Simulation summary

Calculations on orthorhombic Al2CuPtRu2 (Cmmm, no. 65) with MACE-MPA-0 (machine-learned potential) (remark: without LO-TO splitting) yield a maximum zone-center phonon frequency (no LO-TO splitting) of 299 1/cm. Calculations on the (110) surface of Rb2TcCl2I4 (C2/m) (12.2 Å film) with HSE06 (remark: doubtful: the run may have ended in a false, metastable or unconverged electronic or spin state) yield a density of states within about 0.2 eV of the Fermi energy of 0.458 states/eV per atom. Calculations on the monoclinic HgCu2GeS3Te(010) surface (Cm, no. 8) (7.9 Å slab) with r2SCAN yield a valence band maximum below the vacuum level of 5.6 eV. Calculations on orthorhombic CuNiY (Pmma, no. 51) with r2SCAN yield a density of states within about 0.2 eV of the Fermi energy of 0.624 states/eV per atom. Calculations on the (11-20) surface of ScInS2 (R-3m) (7.4 Å film) with LAK (remark: doubtful: it includes the strain energy of another functional's geometry) yield a surface energy γ of 0.6 J/m². Calculations on a 2D form of monoclinic V2Se3 (C2/m, no. 12) (1 layer thick) with r2SCAN+D3(BJ) yield a formation enthalpy of -0.7 eV per atom. With r2SCAN, we obtain for Ge8Si5C3 (Cm) a unit-cell parameter a of 6.359 angstrom, a unit-cell parameter b of 3.671 angstrom and a lattice constant c of 24.32 angstrom. With HSE06, we obtain for a Li-for-Zn substitution in tetragonal In2ZnTi (P4/mmm, no. 123) (1 of 8 replaced) a substitution energy E_sub of -0.5 eV. Calculations on monoclinic MoWTa3 (C2/m, no. 12) with HSE06 yield a density of states within about 0.2 eV of the Fermi energy of 0.629 states/eV per atom. Calculations on monoclinic HgMgO2 (C2/c, no. 15) with r2SCAN-L yield a hole effective mass (harmonic mean over directions) of 1.194 m₀. Calculations on trigonal AlIn3As2Sb2 (P3m1, no. 156) with PBEsol yield a calculated energy gap of 0.0 eV. Calculations on the (001) surface of VGe2O6 (C2/c) (10.4 Å film) with HSE06 yield a largest local spin magnetic moment μ_spin of 1.264 μ_B.